First-principles data

* hexagonal Hf3Ti2Sb3 (space group P6_3/mcm), substitutional Nb on the Ti site, 25% Nb: r²SCAN lattice constant a 8.233 Å, lattice constant c 5.525 Å, mean distance from the doped site to its 8 nearest neighbours 2.865 Å, change in volume per atom 0.520 %